Relaxed structures from a DFT study of these cases:
- an O vacancy with added H near the interface of SiO2 on GaN(1-100)
- an O vacancy near the interface of SiO2 on GaN(1-100)

They can include metastable forms and reference structures, such as a clean host or a free molecule. Learned potentials proposed many of the starting structures, and made any amorphous part.

A periodic cell (Ga80H5N80O69Si35, charge +2, net moment 1 μB), relaxed in r2SCAN:
269
Lattice="12.7344 0 0 0 10.3688 0 -0.7418 0.9081 25.2844" pbc="T T T"
N 10.896 4.708 0.42
Ga 10.907 2.734 0.596
N 4.573 4.841 0.627
Ga 10.936 7.938 0.648
Ga 1.396 8.041 0.6
N 10.855 9.893 0.641
N 1.465 10.03 0.598
Ga 1.407 2.793 0.686
N 7.715 4.621 0.712
N 1.398 4.746 0.673
Ga 7.741 8.019 0.7
Ga 4.594 2.881 0.802
Ga 4.551 8.063 0.807
N 4.623 10.015 0.833
Ga 7.734 2.703 0.947
N 7.699 9.986 0.91
Ga 12.523 0.238 1.492
Ga 12.485 5.425 1.471
N 12.514 2.188 1.578
Ga 9.343 5.367 1.553
Ga 2.969 5.479 1.596
N 9.348 7.314 1.632
N 12.552 7.377 1.589
Ga 9.351 0.213 1.723
Ga 2.986 0.281 1.693
N 2.983 2.232 1.69
N 9.407 2.158 1.731
Ga 6.167 5.428 1.659
N 2.921 7.42 1.677
N 6.159 7.371 1.692
Ga 6.15 0.269 1.841
N 6.113 2.208 1.838
Ga 12.514 2.822 3.415
N 2.975 4.81 3.443
N 9.352 4.775 3.43
N 12.51 4.785 3.357
Ga 12.535 8.007 3.422
N 12.531 9.971 3.381
Ga 9.376 2.822 3.522
Ga 2.97 2.854 3.505
N 6.154 4.802 3.505
Ga 2.943 8.024 3.503
Ga 6.161 8.001 3.525
Ga 9.356 7.972 3.465
N 9.356 9.929 3.531
N 2.969 9.981 3.509
Ga 6.152 2.853 3.609
N 6.152 9.949 3.621
Ga 1.356 5.428 4.34
Ga 10.952 5.42 4.347
Ga 1.355 0.249 4.371
Ga 10.967 0.224 4.38
N 1.36 2.205 4.391
N 10.966 2.18 4.421
Ga 4.55 5.443 4.404
Ga 7.772 5.423 4.392
N 1.358 7.38 4.424
N 4.542 7.388 4.436
N 7.767 7.367 4.429
N 10.962 7.369 4.398
Ga 4.543 0.248 4.459
Ga 7.776 0.229 4.452
N 4.54 2.201 4.47
N 7.778 2.187 4.458
Ga 1.367 2.837 6.219
Ga 10.944 2.831 6.237
N 1.371 4.792 6.207
N 7.765 4.787 6.246
N 10.945 4.787 6.214
Ga 1.374 8.018 6.25
Ga 10.958 8.009 6.232
N 1.372 9.974 6.23
N 10.953 9.963 6.237
Ga 4.558 2.844 6.276
Ga 7.772 2.833 6.271
N 4.563 4.797 6.255
Ga 4.552 8.018 6.268
Ga 7.765 8.01 6.256
N 4.551 9.969 6.291
N 7.767 9.961 6.287
Ga -0.209 5.428 7.149
Ga 2.957 5.434 7.141
N -0.211 2.193 7.17
N 2.955 2.195 7.164
N 6.168 2.198 7.183
N 9.36 2.194 7.2
Ga 6.169 5.429 7.155
Ga 9.363 5.423 7.15
N -0.196 7.379 7.217
N 2.957 7.387 7.219
N 6.155 7.379 7.182
N 9.369 7.375 7.173
Ga -0.207 10.608 7.153
Ga 2.953 10.612 7.16
Ga 6.163 10.61 7.155
Ga 9.368 10.607 7.162
Ga -0.226 2.845 8.977
Ga 2.967 2.841 8.97
Ga 9.345 2.839 9.024
Ga 6.179 2.851 8.995
N -0.206 4.8 9.015
N 2.964 4.795 8.995
N 6.174 4.801 9.018
N 9.362 4.788 9.007
Ga 6.16 8.013 9.005
Ga 9.371 8.022 8.99
N -0.208 9.963 9.009
N 2.965 9.975 9.022
N 6.166 9.964 8.996
N 9.357 9.977 9.014
Ga -0.185 8.012 9.052
Ga 2.963 8.023 9.056
N 1.37 2.183 9.875
N 4.576 2.191 9.891
Ga 4.558 5.437 9.894
Ga 7.783 5.416 9.933
Ga 10.935 5.419 9.948
Ga 1.39 5.454 9.923
N 7.771 7.37 9.896
Ga 1.363 10.597 9.904
Ga 4.587 10.608 9.87
Ga 7.748 10.633 9.892
Ga 10.944 10.617 9.92
N 7.742 2.218 9.985
N 10.938 2.204 9.957
N 4.559 7.388 9.994
N 10.954 7.374 9.97
N 1.404 7.4 10.093
Ga 1.353 2.893 11.632
Ga 4.584 2.865 11.673
N 4.569 4.802 11.73
Ga 7.784 8.047 11.674
N 4.601 9.95 11.739
N 7.726 9.997 11.712
Ga 7.723 2.852 11.832
Ga 10.929 2.859 11.774
N 1.382 4.831 11.762
N 7.81 4.79 11.803
N 10.912 4.803 11.813
Ga 4.608 8.002 11.828
Ga 10.944 8.016 11.775
N 1.365 9.921 11.795
N 10.955 9.966 11.757
Ga 1.395 7.983 11.987
Ga 2.99 10.594 12.413
N 2.942 2.173 12.466
N -0.159 2.174 12.636
Ga 6.184 5.402 12.639
Ga 9.332 10.598 12.626
N 9.34 2.161 12.673
Ga -0.223 5.382 12.737
N 6.252 7.349 12.658
N 9.329 7.436 12.694
Ga -0.228 10.572 12.731
Ga 6.18 10.577 12.729
N 6.074 2.179 12.806
Ga 2.996 5.306 12.816
Ga 9.356 5.45 12.826
N -0.24 7.333 12.915
N 3.088 7.476 13.097
H 9.384 2.445 13.654
Si 2.912 2.083 14.181
Si 0.016 2.824 14.248
O 6.133 4.515 14.224
O 6.046 9.542 14.239
O 9.161 9.788 14.226
H 3.109 0.542 14.319
O -0.104 4.415 14.285
Si 6.368 7.972 14.304
Si 9.228 8.192 14.3
O -0.146 9.62 14.306
Si 5.75 2.981 14.37
Si 12.169 8.086 14.504
O 9.572 5.07 14.598
O 1.493 2.388 14.814
O 4.151 2.863 14.774
Si 3.619 7.598 14.78
O 7.827 7.616 14.933
O 11.626 1.985 15.041
O 5.148 7.126 15.014
O 10.641 7.799 14.989
O 6.4 2.164 15.572
H 1.688 6.61 15.587
O 3.554 8.997 15.61
O 0.238 7.339 15.736
O 2.682 6.489 15.771
Si 9.384 4.703 16.155
O 7.936 4.043 16.351
Si 11.368 2.296 16.611
O 10.452 3.596 16.66
Si 7.245 2.695 16.847
O 8.206 1.443 17.092
Si 3.86 9.229 17.234
O 0.071 2.63 17.255
O 9.504 5.866 17.266
O 10.74 1.021 17.365
Si 0.048 7.592 17.389
Si 2.778 6.425 17.571
O 0.345 9.164 17.558
O 2.723 10.312 17.608
O 3.671 7.714 17.829
O 1.23 6.598 17.925
O 5.245 9.682 17.937
O 3.413 5.087 18.135
O 11.434 7.236 18.134
Si 9.326 1.065 18.165
O 6.429 3.073 18.17
Si 1.394 9.975 18.488
Si 10.058 6.513 18.636
Si 0.429 2.475 18.826
O 9.006 10.013 18.778
O 0.792 0.933 19.128
O 1.663 3.43 19.097
O 8.915 7.512 19.152
O 9.39 2.239 19.28
O 4.194 2.811 19.331
Si 3.117 3.993 19.349
Si 5.78 2.583 19.559
O 1.845 8.924 19.597
Si 5.611 9.865 19.558
O 11.924 2.941 19.719
O 6.063 1.023 19.79
Si 8.526 8.908 19.84
O 10.421 5.591 19.931
O 6.9 8.973 19.992
Si 10.568 2.385 20.396
O 4.273 9.584 20.446
O 6.361 3.387 20.832
O 3.141 4.676 20.791
O 3.335 7.223 20.84
Si 2.905 8.761 20.803
O 10.874 0.897 20.904
O 8.156 5.314 21.157
O 5.486 5.818 21.218
O 9.385 9.115 21.21
Si 9.755 5.067 21.335
O 10.074 3.48 21.465
Si 3.892 5.892 21.523
Si 6.689 4.784 21.581
O 12.039 8.991 21.759
Si 10.693 9.917 21.782
O 2.034 9.143 22.087
O 10.344 5.753 22.709
Si 0.566 9.293 22.779
O 3.474 5.827 23.089
O 0.319 10.882 23.099
O 6.695 4.689 23.196
O 10.528 10.45 23.288
O 2.634 0.878 23.842
O 8.212 11.046 23.826
O 8.273 6.614 23.947
O 5.43 11.074 23.891
Si 9.879 6.469 24.105
O 5.626 6.831 24.131
O 0.555 8.434 24.141
Si 9.745 1.046 24.284
Si 1.1 1.287 24.257
Si 6.9 5.873 24.271
O 10.09 2.611 24.364
O 0.796 2.851 24.366
Si 4.035 6.636 24.368
O 10.447 7.931 24.361
Si 4.031 1.302 24.503
O 4.069 2.899 24.543
O 3.469 8.116 24.517
H 7.05 8.727 24.477
Si 6.862 1.173 24.55
O 6.953 2.746 24.669
H 0.688 5.992 24.991

A periodic cell (Ga80H5N80O69Si35, charge +1), relaxed in r2SCAN:
269
Lattice="12.7344 0 0 0 10.3688 0 -0.7418 0.9081 25.2844" pbc="T T T"
N 10.895 4.713 0.415
Ga 10.906 2.738 0.595
N 4.572 4.845 0.624
Ga 1.393 8.044 0.609
N 10.854 9.897 0.641
N 1.465 10.034 0.598
Ga 1.405 2.796 0.686
N 7.713 4.62 0.704
N 1.396 4.749 0.671
Ga 10.933 7.943 0.655
Ga 7.739 8.022 0.698
Ga 4.593 2.885 0.802
Ga 4.55 8.067 0.811
N 4.623 10.019 0.83
Ga 7.733 2.705 0.944
N 7.699 9.991 0.904
Ga 12.522 0.24 1.496
Ga 12.484 5.426 1.474
N 12.512 2.19 1.573
Ga 9.34 5.369 1.552
Ga 2.967 5.48 1.598
N 9.344 7.316 1.63
N 12.549 7.378 1.59
Ga 9.349 0.215 1.723
Ga 2.986 0.283 1.695
N 2.982 2.234 1.685
N 9.406 2.16 1.725
Ga 6.167 5.429 1.658
N 2.92 7.422 1.676
N 6.16 7.373 1.688
Ga 6.149 0.27 1.84
N 6.113 2.21 1.833
Ga 12.511 2.821 3.415
N 2.972 4.808 3.437
N 9.349 4.773 3.422
N 12.506 4.784 3.352
Ga 12.532 8.005 3.428
N 12.529 9.969 3.376
Ga 9.373 2.821 3.521
Ga 2.968 2.852 3.505
N 6.152 4.8 3.498
Ga 2.941 8.022 3.506
Ga 6.159 7.998 3.527
Ga 9.352 7.97 3.468
N 9.354 9.927 3.525
N 2.966 9.979 3.503
Ga 6.149 2.851 3.608
N 6.15 9.947 3.614
Ga 1.353 5.424 4.342
Ga 10.947 5.416 4.348
Ga 1.353 0.245 4.372
Ga 10.964 0.219 4.38
N 1.357 2.2 4.381
N 7.777 2.183 4.449
N 10.962 2.176 4.412
Ga 4.546 5.439 4.405
Ga 7.769 5.419 4.392
N 1.356 7.375 4.419
N 4.54 7.384 4.431
N 7.764 7.363 4.425
N 10.958 7.365 4.394
Ga 4.54 0.244 4.459
Ga 7.774 0.225 4.451
N 4.538 2.198 4.46
Ga 1.362 2.828 6.217
Ga 10.94 2.823 6.235
N 1.366 4.783 6.196
N 4.558 4.788 6.245
N 7.761 4.779 6.236
N 10.938 4.779 6.203
Ga 10.956 8 6.236
N 1.368 9.964 6.219
N 10.95 9.954 6.226
Ga 4.553 2.835 6.274
Ga 7.768 2.826 6.269
Ga 1.371 8.008 6.254
Ga 4.547 8.009 6.271
Ga 7.759 8.002 6.26
N 4.547 9.96 6.28
N 7.765 9.953 6.276
N 2.95 2.183 7.149
Ga 2.951 5.422 7.145
Ga 12.52 5.417 7.148
N 6.165 2.187 7.168
N 9.357 2.183 7.189
N 12.518 2.181 7.158
Ga 6.163 5.419 7.155
Ga 9.357 5.412 7.152
N -0.199 7.369 7.211
N 2.953 7.375 7.213
N 6.149 7.369 7.175
N 9.365 7.364 7.166
Ga -0.21 10.595 7.153
Ga 2.948 10.599 7.16
Ga 6.159 10.599 7.153
Ga 9.365 10.597 7.158
Ga -0.227 2.834 8.974
Ga 2.959 2.829 8.963
Ga 6.17 2.843 8.988
Ga 9.341 2.824 9.022
N -0.217 4.786 8.994
N 2.955 4.78 8.979
N 6.167 4.79 9
N 9.352 4.773 9.001
Ga 6.145 7.995 9.01
Ga 9.367 8.005 8.992
N -0.213 9.943 8.994
N 6.162 9.947 8.979
N 2.959 9.952 9.005
N 9.355 9.961 8.999
Ga -0.179 7.991 9.061
Ga 2.957 8 9.066
N 1.364 2.156 9.851
N 4.569 2.173 9.859
N 10.934 2.186 9.947
Ga 1.385 5.422 9.944
Ga 4.542 5.41 9.916
Ga 7.768 5.395 9.935
Ga 10.932 5.397 9.946
N 7.765 7.351 9.884
Ga 1.362 10.576 9.902
Ga 4.578 10.596 9.86
Ga 7.743 10.614 9.879
Ga 10.944 10.597 9.911
N 7.737 2.201 9.967
N 4.552 7.37 9.998
N 10.95 7.353 9.962
N 1.401 7.377 10.098
Ga 1.35 2.854 11.619
Ga 4.573 2.84 11.65
N 1.343 4.766 11.73
N 4.565 4.755 11.706
Ga 7.771 8.019 11.666
N 10.947 9.938 11.74
N 4.615 9.952 11.697
N 7.732 9.969 11.688
Ga 7.716 2.839 11.818
Ga 10.929 2.843 11.77
N 7.794 4.775 11.805
N 10.895 4.785 11.808
Ga 4.59 8.002 11.842
Ga 10.947 7.988 11.773
N 1.343 9.91 11.759
Ga 1.412 7.971 12.013
N 2.945 2.114 12.444
Ga 2.988 10.474 12.471
N -0.172 2.136 12.632
Ga 6.135 5.366 12.63
Ga 9.328 10.575 12.606
N 9.335 2.139 12.656
Ga -0.208 5.343 12.717
N 6.242 7.323 12.652
N 9.322 7.416 12.683
Ga -0.231 10.543 12.707
Ga 6.179 10.56 12.686
N 6.084 2.15 12.77
Ga 9.343 5.431 12.817
N -0.242 7.302 12.917
Ga 2.965 5.069 13.084
N 3.082 7.829 13.147
H 9.372 2.418 13.638
Si 2.901 2.034 14.149
Si 0.011 2.789 14.238
O 6.065 4.468 14.218
O 6.07 9.543 14.208
O 9.167 9.771 14.211
Si 5.762 2.913 14.342
O -0.157 4.373 14.277
Si 6.365 7.968 14.286
Si 9.222 8.175 14.284
O -0.167 9.599 14.29
H 3.005 10.828 14.273
Si 12.158 8.064 14.497
O 9.531 5.054 14.598
O 1.492 2.356 14.804
O 4.208 2.617 14.818
Si 3.625 7.718 14.78
O 7.822 7.607 14.925
O 5.135 7.171 15.016
O 10.627 7.773 14.979
O 11.64 1.949 15.063
O 6.541 2.155 15.505
H 1.736 6.604 15.584
O 3.625 9.08 15.689
O 2.71 6.608 15.822
O 0.213 7.355 15.758
Si 9.385 4.718 16.162
O 7.924 4.113 16.444
Si 11.381 2.307 16.616
O 10.427 3.578 16.647
Si 7.283 2.703 16.827
O 8.282 1.481 17.08
O 0.073 2.696 17.261
O 9.585 5.892 17.256
Si 3.9 9.285 17.296
O 10.795 1.041 17.426
Si 0.064 7.644 17.395
O 0.394 9.214 17.549
Si 2.792 6.5 17.594
O 2.772 10.374 17.69
O 3.686 7.777 17.907
O 1.241 6.656 17.955
O 5.287 9.729 18.003
O 6.399 2.985 18.13
Si 9.36 1.088 18.183
O 3.417 5.148 18.153
O 11.452 7.323 18.174
Si 1.413 10.028 18.509
Si 10.088 6.556 18.634
Si 0.43 2.528 18.828
O 9.003 10.04 18.788
O 0.793 0.987 19.131
O 1.655 3.491 19.109
O 8.916 7.534 19.142
O 9.393 2.256 19.307
O 4.18 2.831 19.305
Si 3.123 4.031 19.339
Si 5.762 2.591 19.547
O 1.825 8.984 19.643
Si 5.624 9.889 19.623
O 11.927 2.981 19.734
Si 8.539 8.926 19.845
O 6.039 1.05 19.894
O 10.436 5.63 19.935
O 6.921 9.001 20.044
Si 10.578 2.413 20.411
O 4.285 9.572 20.498
O 6.353 3.459 20.775
O 3.182 4.671 20.803
O 3.293 7.22 20.831
Si 2.898 8.77 20.823
O 10.894 0.926 20.924
O 8.164 5.356 21.153
O 5.494 5.883 21.227
O 9.413 9.126 21.207
Si 9.764 5.101 21.33
O 10.076 3.514 21.472
Si 3.895 5.913 21.522
Si 6.691 4.83 21.56
O 12.052 9.001 21.762
Si 10.711 9.934 21.784
O 2.047 9.132 22.127
O 10.353 5.78 22.708
Si 0.57 9.293 22.792
O 3.474 5.842 23.088
O 0.322 10.882 23.105
O 6.694 4.699 23.175
O 10.534 10.454 23.293
O 2.634 0.887 23.841
O 8.213 11.052 23.822
O 8.272 6.615 23.942
O 5.43 11.081 23.886
Si 9.878 6.479 24.107
O 5.628 6.835 24.131
O 0.543 8.432 24.152
Si 9.746 1.049 24.285
Si 1.101 1.291 24.261
Si 6.899 5.872 24.265
O 10.09 2.615 24.36
O 0.793 2.855 24.365
Si 4.036 6.644 24.37
O 10.438 7.943 24.364
Si 6.863 1.179 24.546
Si 4.032 1.308 24.503
O 4.071 2.905 24.54
O 3.473 8.124 24.519
H 7.05 8.733 24.475
O 6.954 2.754 24.661
H 0.685 5.997 24.989

A periodic cell (Ga80H5N80O69Si35, charge +3), relaxed in r2SCAN:
269
Lattice="12.7344 0 0 0 10.3688 0 -0.7418 0.9081 25.2844" pbc="T T T"
N 10.903 4.69 0.436
Ga 10.913 2.718 0.597
N 4.581 4.813 0.633
Ga 10.945 7.924 0.636
Ga 1.401 8.036 0.582
N 10.86 9.879 0.641
N 1.466 10.026 0.599
Ga 1.414 2.786 0.693
N 7.723 4.608 0.719
N 1.405 4.737 0.677
Ga 7.745 7.999 0.695
Ga 4.6 2.86 0.804
Ga 4.553 8.031 0.773
N 4.624 9.989 0.829
Ga 7.737 2.689 0.949
N 7.703 9.961 0.914
Ga 12.527 0.229 1.487
Ga 12.494 5.418 1.468
N 12.52 2.178 1.586
Ga 9.351 5.356 1.552
Ga 2.979 5.47 1.588
N 9.357 7.302 1.629
N 12.562 7.37 1.586
Ga 9.354 0.199 1.716
Ga 2.991 0.266 1.686
N 9.412 2.145 1.736
N 2.989 2.217 1.698
Ga 6.171 5.413 1.652
N 2.925 7.41 1.668
N 6.159 7.354 1.685
Ga 6.151 0.249 1.833
N 6.118 2.19 1.846
Ga 12.524 2.82 3.414
N 2.985 4.805 3.447
N 9.364 4.77 3.439
N 12.524 4.783 3.364
Ga 12.547 8.005 3.413
N 12.541 9.969 3.386
Ga 2.98 2.849 3.504
Ga 9.385 2.818 3.521
N 6.162 4.795 3.509
Ga 2.953 8.02 3.489
Ga 6.166 7.994 3.511
Ga 9.366 7.968 3.455
N 9.365 9.925 3.534
N 2.977 9.976 3.511
Ga 6.159 2.846 3.608
N 6.158 9.942 3.623
Ga 1.37 5.429 4.335
Ga 10.966 5.421 4.341
Ga 1.366 0.25 4.364
Ga 7.783 0.228 4.442
Ga 10.976 0.225 4.371
N 1.371 2.205 4.402
N 10.977 2.181 4.43
Ga 4.558 5.442 4.398
Ga 7.78 5.422 4.382
N 1.37 7.38 4.426
N 4.549 7.386 4.438
N 7.775 7.366 4.424
N 10.974 7.37 4.397
Ga 4.551 0.246 4.453
N 4.548 2.2 4.482
N 7.787 2.187 4.466
Ga 1.383 2.844 6.221
Ga 10.96 2.84 6.236
N 1.391 4.799 6.221
N 7.777 4.795 6.249
N 10.966 4.796 6.221
Ga 1.389 8.026 6.242
Ga 7.776 8.021 6.239
Ga 10.972 8.02 6.219
N 1.388 9.982 6.237
N 10.967 9.973 6.24
Ga 7.783 2.842 6.269
Ga 4.57 2.85 6.278
N 4.574 4.803 6.267
Ga 4.563 8.026 6.258
N 4.563 9.976 6.297
N 7.777 9.971 6.289
Ga -0.189 5.442 7.143
Ga 2.973 5.446 7.143
Ga 6.183 5.443 7.141
Ga 9.378 5.442 7.129
Ga -0.193 10.623 7.143
Ga 6.175 10.624 7.147
Ga 9.379 10.624 7.149
N -0.193 2.208 7.187
N 2.97 2.207 7.187
N 6.178 2.212 7.199
N 9.373 2.209 7.204
N -0.181 7.391 7.22
N 2.97 7.397 7.229
N 6.167 7.391 7.18
N 9.382 7.392 7.165
Ga 2.967 10.623 7.156
Ga -0.203 2.863 8.986
Ga 2.989 2.857 8.983
Ga 6.195 2.868 9.003
Ga 9.36 2.866 9.015
N -0.179 4.819 9.039
N 2.988 4.813 9.03
N 6.195 4.819 9.024
N 9.383 4.815 8.994
Ga -0.171 8.036 9.041
Ga 6.178 8.039 8.989
Ga 9.386 8.056 8.969
N -0.193 9.987 9.013
N 2.981 9.993 9.039
N 6.18 9.989 9.001
N 9.368 10.008 9.013
Ga 2.981 8.04 9.054
N 1.397 2.211 9.915
N 4.591 2.217 9.934
Ga 1.405 5.473 9.919
Ga 4.601 5.462 9.881
Ga 7.809 5.457 9.9
Ga 10.946 5.463 9.917
N 7.79 7.407 9.885
Ga 1.373 10.621 9.891
Ga 4.61 10.632 9.867
Ga 7.763 10.67 9.886
Ga 10.955 10.651 9.907
N 10.955 2.239 9.961
N 7.76 2.253 9.995
N 4.579 7.408 10
N 10.966 7.412 9.965
N 1.418 7.413 10.107
Ga 7.797 8.112 11.649
Ga 1.398 2.881 11.684
Ga 4.602 2.862 11.727
N 10.966 10.022 11.749
N 7.733 10.056 11.713
Ga 7.741 2.891 11.835
Ga 10.948 2.902 11.763
N 1.433 4.84 11.849
N 4.616 4.82 11.775
N 7.843 4.833 11.775
N 10.937 4.857 11.795
Ga 4.643 8.045 11.824
Ga 10.962 8.078 11.762
N 1.369 9.957 11.811
N 4.62 9.982 11.766
Ga 1.392 8.03 11.985
Ga 2.998 10.644 12.345
Ga 3.052 5.52 12.547
N 2.968 2.147 12.583
Ga 6.254 5.483 12.649
N 6.285 7.414 12.639
Ga 9.345 10.652 12.612
N -0.143 2.243 12.66
N 9.363 2.218 12.679
Ga -0.208 5.485 12.708
Ga 9.371 5.524 12.731
N 9.339 7.477 12.681
Ga -0.232 10.634 12.742
Ga 6.202 10.637 12.769
N 6.103 2.25 12.856
N -0.236 7.409 12.906
N 3.117 7.386 13.061
H 9.391 2.479 13.667
O 6.467 4.597 14.225
O 9.161 9.842 14.211
Si 2.978 2.364 14.325
Si -0.013 2.948 14.253
O 12.3 4.51 14.261
Si 6.379 8.021 14.305
Si 9.228 8.25 14.29
O 6.087 9.596 14.26
O -0.19 9.7 14.306
Si 5.779 3.171 14.378
O 4.146 3.465 14.5
Si 12.17 8.158 14.528
H 10.816 4.862 14.613
O 9.815 5.013 14.704
O 1.53 2.891 14.759
Si 3.601 7.454 14.84
O 7.846 7.638 14.913
H 3.301 1.066 14.954
O 5.194 7.126 14.956
O 10.626 7.819 14.954
O 11.707 2.023 15.072
O 2.821 6.263 15.626
O 3.5 8.913 15.559
O 6.108 2.285 15.669
O 0.211 7.441 15.725
O 8.188 3.618 16.154
Si 9.472 4.533 16.331
Si 11.449 2.212 16.667
O 10.759 3.677 16.771
Si 7.164 2.59 16.869
O 10.536 1.006 17.174
O 7.925 1.221 17.185
Si 3.748 9.073 17.217
O 0.161 2.256 17.348
Si 2.709 6.241 17.299
O 9.242 5.655 17.427
Si 0.006 7.449 17.36
O 2.579 10.122 17.603
O 3.576 7.539 17.73
O 1.18 6.419 17.791
O 0.194 8.991 17.801
O 3.301 4.897 17.942
O 11.331 6.981 17.946
O 5.133 9.565 17.906
Si 9.216 0.988 18.123
O 6.522 3.23 18.188
Si 1.353 9.759 18.619
Si 9.994 6.423 18.669
O 9.081 9.943 18.805
Si 0.493 2.247 18.946
O 9.381 2.214 19.176
O 1.731 3.198 19.192
O 8.888 7.467 19.164
O 0.819 0.716 19.346
Si 3.089 4.018 19.311
O 4.298 2.979 19.477
Si 5.573 9.884 19.481
O 6.075 1.044 19.561
Si 5.862 2.632 19.561
O 1.949 8.688 19.643
O 11.931 2.806 19.704
Si 8.498 8.867 19.852
O 6.871 8.999 19.941
O 10.436 5.565 19.973
Si 10.527 2.324 20.348
O 4.254 9.744 20.428
O 2.975 4.946 20.616
O 10.757 0.838 20.882
O 6.559 3.241 20.884
Si 2.988 8.803 20.877
O 8.172 5.302 21.186
O 5.469 5.58 21.182
O 3.671 7.397 21.15
O 9.338 9.041 21.241
O 10.049 3.422 21.419
Si 9.763 5.019 21.362
Si 3.914 5.877 21.532
Si 6.74 4.678 21.61
O 12.024 8.993 21.749
Si 10.645 9.87 21.784
O 2.021 9.238 22.074
O 10.357 5.676 22.746
Si 0.55 9.325 22.762
O 3.499 5.689 23.1
O 0.286 10.908 23.104
O 6.743 4.648 23.225
O 10.514 10.416 23.291
O 2.624 0.872 23.847
O 8.21 11.029 23.829
O 5.427 11.048 23.891
O 8.287 6.607 23.962
Si 9.892 6.438 24.116
O 5.627 6.79 24.113
O 0.557 8.454 24.12
Si 9.744 1.03 24.28
Si 1.093 1.291 24.255
Si 6.916 5.855 24.274
Si 4.035 6.57 24.348
O 10.092 2.595 24.365
O 0.802 2.857 24.373
O 10.474 7.897 24.363
Si 4.029 1.283 24.5
O 4.079 2.878 24.548
O 3.455 8.047 24.502
H 7.04 8.701 24.473
Si 6.858 1.148 24.551
O 6.948 2.718 24.684
H 0.695 5.974 24.991
